First-principles data

decomposition of adsorbed Mo(CO)₂ to adsorbed Mo(CO) and adsorbed CO on Mo(110) with 10.7 preadsorbed N atoms per nm², lateral cell area: 1.12 nm² | optB88-vdW//rev-vdW-DF2 (remark: the same calculation in rev-vdW-DF2 missed its lab check on clean surfaces' barriers; the surface itself rearranges; the layer has a lower arrangement that the search missed; the barrier may be too high, as the path starts above the reactants' lowest state; the layer rearranges into a higher form than its reference, and a lower one may exist) | intrinsic activation energy of the surface step, from the adsorbed reactant: 1.50 eV | transition-state energy relative to the separately adsorbed products: 1.98 eV
surface reaction CH₃CO_ads → CH₃_ads + CO_ads over Ru(0001) | r2SCAN+rVV10//rev-vdW-DF2 (remark: the same calculation in rev-vdW-DF2 missed its lab check) | intrinsic activation energy of the surface step, from the adsorbed reactant: 0.83 eV
dissociation of adsorbed C₂H₅ into CH₃CH* and H* on Si-terminated Mo₃Si(110) | RPBE//rev-vdW-DF2 | intrinsic activation energy of the surface step, from the adsorbed reactant: 1.03 eV
Ta(CH₃)₂(ads) → Ta(CH₃)(ads) + CH₃(ads) on Al₃Ta(110) with Al termination | RPBE//rev-vdW-DF2 (remark: the saddle has no imaginary mode on a rigid slab) | intrinsic activation energy of the surface step, from the adsorbed reactant: 0.86 eV
reaction AlCpCl2* → AlCpCl* + Cl* on Al-terminated γ-TiAl(110) | r2SCAN+rVV10//rev-vdW-DF2 (remark: the same calculation in rev-vdW-DF2 missed its lab check; the slab's lower magnetic state isn't used; the top lies below the separated reactants or products) | intrinsic activation energy of the surface step, from the adsorbed reactant: 0.17 eV | saddle-point energy with respect to the gaseous reactant: -1.85 eV
decomposition of surface-bound CH₃CH₂CH₂CH₂ to CH₃CH₂CH₂CH* and H* on Ru/Si-terminated CsCl-type RuSi (110) | optB88-vdW//rev-vdW-DF2 (remark: the same calculation in rev-vdW-DF2 missed its lab check) | intrinsic activation energy of the surface step, from the adsorbed reactant: 0.87 eV
dissociation of adsorbed AlHCl₂ into adsorbed AlHCl and Cl on W(110) | RPBE//rev-vdW-DF2 | intrinsic activation energy of the surface step, from the adsorbed reactant: 0.03 eV | saddle-point energy with respect to the gaseous reactant: -2.11 eV
the reaction Ti(C6H6)2* → Ti(C6H6)* + C6H6* on Si-terminated C54-TiSi2(111) | optB88-vdW//rev-vdW-DF2 (remark: the same calculation in rev-vdW-DF2 missed its lab check; the saddle is mainly another motion than the bond's breaking) | intrinsic activation energy of the surface step, from the adsorbed reactant: 0.72 eV | saddle-point energy with respect to the gaseous reactant: -0.44 eV